According to PBE, orthorhombic Sr$_{3}$Zr$_{2}$SnO$_{9}$ (strontium zirconium tin oxide) (Cmmm) has an energy of formation of -2.89 eV/atom.
At the WC level, orthorhombic LaNiSi$_{2}$ (lanthanum nickel silicide) (Cmcm) (remark: doubtful: it includes the strain energy of another functional's geometry) shows an energy of formation of -0.85 eV/atom.
According to PBE, rhombohedral Pb$_{5}$S$_{3}$Te$_{2}$ (R$\bar{3}$m) (remark: doubtful: it includes the strain energy of another functional's geometry) has an energy of formation of -0.47 eV/atom.
According to PBE, monoclinic IrCo$_{6}$ intermetallic (C2/m) (remark: doubtful: it includes the strain energy of another functional's geometry) has an energy of formation of 0.06 eV/atom.
At the PBE+D3(BJ) level, hexagonal Ca$_{3}$Ag$_{3}$AsP$_{2}$ (P$\bar{6}$) (remark: doubtful: it includes the strain energy of another functional's geometry) shows an energy of formation of -0.83 eV/atom.
According to PBEsol, monoclinic Ga$_{3}$AlAs$_{3}$Sb (Cm) has an energy of formation of -0.27 eV/atom.
Measurements on LiTaO3 (R3c) find a formation enthalpy of -1419.2 kJ/mol (hexagonal, 298 K). At the PBEsol level, ferroelectric LiTaO3 (R3c) shows an energy of formation of -2.76 eV/atom.
Measurements on SiC (F-43m) find a formation enthalpy of -65.3 kJ/mol (cubic, beta, 298.15 K). At the PBE level, 3C-SiC (F$\bar{4}$3m) shows an energy of formation of -0.24 eV/atom.
According to SevenNet-0 (machine-learned potential), cubic BeFeCoSi (beryllium iron cobalt silicide) (F$\bar{4}$3m) has an energy of formation of -0.52 eV/atom.
According to PET-OMat-S (machine-learned potential), tetragonal SrAl$_{2}$Ga$_{2}$ intermetallic (I4/mmm) has an energy of formation of -0.37 eV/atom.
At the PBE+D3(BJ) level, monoclinic HfTaSe$_{4}$ (hafnium tantalum selenide) (C2/m) shows an energy of formation of -1.04 eV/atom.
According to PET-OMat-S (machine-learned potential), monoclinic ScGa$_{3}$In$_{2}$N$_{6}$ (scandium gallium indium nitride) (Pm) has an energy of formation of -0.21 eV/atom.